{"compound": "MoN₄Nb₃", "space_group": "Pmm2, no. 25", "system": "under uniaxial strain of +4.5% in the [010] direction, other dimensions fixed", "method": "PET-OMat-S (machine-learned potential)", "energy relative to the unstrained cell [meV/atom]": 42.10, "uniaxial stress, positive in tension [GPa]": 26.30}
{"compound": "Hf₃O₈W", "space_group": "Pmmm, no. 47", "system": "biaxial ε∥ = +3%, (001) plane", "method": "CHGNet 0.3.0 (machine-learned potential)", "energy relative to the unstrained cell [meV/atom]": 16.98, "mean in-plane stress, positive in tension [GPa]": 8.358}
{"compound": "Hg₂SeTe", "space_group": "P4̄m2, no. 115", "system": "-1.5% uniaxial strain parallel to [001]", "method": "AM05", "energy relative to the unstrained cell [meV/atom]": 0.488, "uniaxial stress, positive in tension [GPa]": -0.282}
{"compound": "alpha-AlLiO₂", "space_group": "R3̄m, no. 166", "system": "biaxial ε∥ = -0.5%, (112̄0) plane", "method": "rigid-ion Morse (force field)", "energy relative to the unstrained cell [meV/atom]": 0.464, "mean in-plane stress, positive in tension [GPa]": -1.887}
{"compound": "C₂N₄Ti₃V₃", "space_group": "C2/m, no. 12", "system": "biaxially strained by +2.4% in the (001) plane, cell otherwise fixed", "method": "GFN1-xTB (tight binding)", "energy relative to the unstrained cell [meV/atom]": 16.98, "mean in-plane stress, positive in tension [GPa]": 11.64}
{"compound": "PtRh", "space_group": "R3̄m, no. 166", "system": "biaxial ε∥ = -1.6%, (0001) plane", "method": "PBE", "remark": "doubtful", "energy relative to the unstrained cell [meV/atom]": 11.57}
{"compound": "rock-salt PbTe", "space_group": "Fm-3m", "system": "+1% biaxial strain in the (001) plane", "method": "PBEsol", "energy relative to the unstrained cell [meV/atom]": 2.569, "mean in-plane stress, positive in tension [GPa]": 1.212}
{"compound": "Ga₃P₂Sb", "space_group": "I4̄m2, no. 119", "system": "biaxial ε∥ = -3%, (110) plane", "method": "PBEsol", "energy relative to the unstrained cell [meV/atom]": 16.17, "mean in-plane stress, positive in tension [GPa]": -3.888}
{"compound": "Cd₂HgTe₃", "space_group": "C222, no. 21", "system": "biaxially strained by +3% in the (001) plane, cell otherwise fixed", "method": "Stillinger-Weber (force field)", "energy relative to the unstrained cell [meV/atom]": 17.08, "mean in-plane stress, positive in tension [GPa]": 2.551}
{"compound": "Cd₂Co₃Cu₃N₂", "space_group": "P4̄m2, no. 115", "system": "biaxially strained by +2.4% in the (001) plane, cell otherwise fixed", "method": "PET-OMat-S (machine-learned potential)", "energy relative to the unstrained cell [meV/atom]": 13.84, "mean in-plane stress, positive in tension [GPa]": 7.247}
{"compound": "Na₂NbO₆Ta", "space_group": "R3, no. 146", "system": "biaxial ε∥ = -0.75%, (0001) plane", "method": "PET-OMat-S (machine-learned potential)", "energy relative to the unstrained cell [meV/atom]": 1.277, "mean in-plane stress, positive in tension [GPa]": -2.056}
{"compound": "BeLa₃PS₄", "space_group": "P4̄3m, no. 215", "system": "biaxial ε∥ = -1%, (001) plane", "method": "PET-OMAD-S (machine-learned potential)", "energy relative to the unstrained cell [meV/atom]": 1.310, "mean in-plane stress, positive in tension [GPa]": -0.854}
{"compound": "C₂CaCdO₆", "space_group": "R3̄, no. 148", "system": "biaxial ε∥ = +0.5%, (101̄0) plane", "method": "PBEsol", "energy relative to the unstrained cell [meV/atom]": 0.118, "mean in-plane stress, positive in tension [GPa]": 0.578}
{"compound": "layered perovskite Sr2MoO4", "space_group": "I4/mmm", "system": "+1.5% biaxial strain in the (001) plane", "method": "PET-OMAD-S (machine-learned potential)", "energy relative to the unstrained cell [meV/atom]": 5.451, "mean in-plane stress, positive in tension [GPa]": 4.017}
{"compound": "C₄GeSi₅", "space_group": "Cm, no. 8", "system": "+1% uniaxial strain parallel to [100]", "method": "PET-OMAD-S (machine-learned potential)", "energy relative to the unstrained cell [meV/atom]": 1.380, "uniaxial stress, positive in tension [GPa]": 3.604}
{"compound": "Ga4TeSe3", "space_group": "P3m1", "system": "+1% biaxial strain in the (0001) plane, other dimensions held", "method": "PET-OMat-S+D3(BJ) (machine-learned potential)", "energy relative to the unstrained cell [meV/atom]": 1.709, "mean in-plane stress, positive in tension [GPa]": 1.034}